Computed values

* CrGaMg14 (P-6m2), neutral interstitial hydrogen (H_i), 32-atom cell: optB88-vdW density of states within about 0.4 eV of the Fermi level 0.387 states/eV per atom, spin polarisation near the Fermi level -10.49 %, net spin moment of the cell 7.447 μB, largest spin moment on one atom 4.045 μB
* CuGeZr (Pnma), (001) surface plane, 7.3 Å film: r2SCAN surface energy 2.14 J/m²
* A15 V3Au (Pm-3n), Sc substituting for V, 1 in 24: PBEsol density of states within about 0.4 eV of the Fermi level 1.344 states/eV per atom
* PdAu3In3Sn3 (P3m1): r2SCAN formation energy -0.27 eV per atom
* Ga3InSeTe3 (Cm): rev-vdW-DF2 volume 30.6 Å³ per atom
* Al3MoTi4 (I4/mmm): HSE06 volume 15.8 Å³ per atom
* Cu2InO4 (I41/a), neutral copper vacancy defect (Vac_Cu), 28-atom cell: HSE06 net spin moment of the cell 1 μB, largest spin moment on one atom 0.678 μB
* SrBiAsO5 (P-1), Cl substituting for O (site 5 of 5), 1 in 30: MGGAC net spin moment of the cell 1.028 μB, largest spin moment on one atom 0.279 μB
* FeSi-type RuSi (P213), Rh substituting for Ru, 1 in 16: SevenNet-l3i5 (machine-learned potential) substitution energy -0.43 eV
* SrCuPtGe2 (I-4m2), (100) surface, 12.9 Å film: mTASK work function 3.11 eV
* In2Nb5Ta (I4/mmm): optB88-vdW density of states within about 0.4 eV of the Fermi level 0.686 states/eV per atom, energy of mixing from Ta3In and Nb3In in the P4/mmm structure -7.842 meV/atom
* pyrite-type N2Pd, neutral palladium vacancy defect (Vac_Pd), 48-atom cell, Pd-rich: PET-OMat-S (machine-learned potential) formation energy -0.43 eV
* Ba2Ga3Pt4Sb (C222), silver replacing platinum (Ag_Pt) (site 1 of 3), 1 in 12: r2SCAN lattice constant a 6.512 Å, lattice constant b 6.602 Å, lattice constant c 10.20 Å, mean distance from the doped site to its 4 nearest neighbours 2.701 Å, change in volume per atom 0.852 %
* AsBi2S2 (C2/m), (010) surface plane, 4.0 Å film: HSE06 theoretical band gap 1.62 eV
* PdCuGaO4 (Imma), neutral Ga vacancy, 28-atom cell, from the pure elements: r2SCAN-L (remark: doubtful: it includes the strain energy of another functional's geometry) formation energy 5.99 eV
* YScB4 (P6/mmm), neutral C interstitial, 24-atom cell: TM density of states within about 0.4 eV of the Fermi level 0.283 states/eV per atom
* AuBaMg (P4/nmm), (101) surface plane, 7.9 Å film: HSE06 work function 3.27 eV
* Au13Cu2 (P-1), indium replacing gold (In_Au) (site 6 of 7), 1 in 26: PET-MAD-S 1.6 (machine-learned potential) substitution energy -0.32 eV
* MgLa2Sn9 (P4/mmm), As substituting for Sn (site 3 of 4), 1 in 18: r2SCAN+D3(BJ) (remark: doubtful: it includes the strain energy of another functional's geometry) substitution energy -0.07 eV
* V4PdS8 (I-4m2), neutral O interstitial, 26-atom cell: LDA density of states within about 0.4 eV of the Fermi level 0.795 states/eV per atom, spin polarisation near the Fermi level 2.99 %, net spin moment of the cell 1.583 μB, largest spin moment on one atom 0.544 μB
* AlGe2MgY (P3m1): PBEsol formation energy -0.51 eV per atom
* AlGaS3 (R32): HSE06 theoretical widest gap near the Fermi level 2.306 eV, theoretical gap between filled and empty levels 2.306 eV
* B4Ni (R-3m), (11-20) surface plane, 10.1 Å film: HSE12s theoretical band gap 0.00 eV
* Cd2GeHg2Se8Si (C2): MACE-MPA-0 (machine-learned potential) bulk modulus 29 GPa
* Sb6SSe3Te5 (Cm), sheet, 1 layer: HSE06+D3 theoretical band gap 1.08 eV
* O'3-NaNiO2 (C2/m), (100) surface plane, 10.0 Å film: r2SCAN net magnetic moment 0.25 μB per atom
* Cl2H2MgO (Pnma): v2-sregTM theoretical widest gap near the Fermi level 5.786 eV, theoretical gap between filled and empty levels 5.786 eV
* EuFSbZn, slab cut parallel to the (100) plane, about 8 Å thick, with Bi for the outermost Sb: PBEsol net magnetic moment 1.74 μB per atom
* β-MoSi2 (P6222), Pd substituting for Si, 1 in 18: rVV10 theoretical gap between filled and empty levels 0.000 eV
* HfNSnZr (P-6m2), neutral hafnium vacancy defect (Vac_Hf), 32-atom cell, from the pure elements: r2SCAN (remark: doubtful) formation energy 1.56 eV
* B4FeNb (P6/mmm), neutral interstitial oxygen (O_i), 24-atom cell, from the pure elements: r2SCAN formation energy 4.01 eV
* La2CrGa6 (Fm-3m), neutral La vacancy, 36-atom cell: r2SCAN (remark: not the ground state; doubtful) net spin moment of the cell 8.972 μB, largest spin moment on one atom 2.752 μB